Calculated properties

Cr₂IrC [R3m] | r²SCAN | Cr 3d contribution to N(EF) in states per eV per Cr atom: 1.01 | Ir 5d contribution to N(EF) in states per eV per Ir atom: 0.54 | C 2p contribution to N(EF) in states per eV per C atom: 0.11
RaSrCu₂O₄ [P4/mmm] | r²SCAN | net magnetic moment μ: 0.00 Bohr magnetons per atom
Nb₃SI₄Cl₃ [P3m1] | r²SCAN+rVV10 | CBM effective mass: 2.80 m_0
MgPt2Si [Cmcm] | r²SCAN | V/N: 15.4 Å³ per atom